diamond cubic Si in Fd-3m, Pt on Si's site next to interstitial H, charge -1
functional: r2SCAN meta-GGA
remark: such values missed their lab check; the ground state's spin is unsure; one k-point can split like atoms by about 0.3 eV; the frozen core may make Si's shifts 10 to 20% too large
Si 2p initial-state CLS (binding-energy scale, perfect-crystal reference) of one atom at a distance of 2.2 Å from the defect centre: -0.72 eV
initial-state Si 2p core-level binding-energy shift relative to the perfect crystal, averaged over 2 atoms 2.3 Å from the defect center: -0.11 eV
Si 2p initial-state CLS (binding-energy scale, perfect-crystal reference) of one atom at a distance of 3.1 Å from the defect centre: -0.44 eV
initial-state ΔEB(Si 2p), defective minus perfect crystal, for a single atom 3.2 Å from the defect centre (lower signed value of 2 site types there): -0.72 eV
initial-state Si 2p core-level binding energy shift relative to the pristine crystal, averaged over 2 atoms at 3.2 Å from the defect center (higher value of 2 inequivalent site types at that distance): -0.34 eV
initial-state Si 2p core-level binding-energy shift relative to the perfect crystal, averaged over 2 atoms 3.6 Å from the defect center: -0.24 eV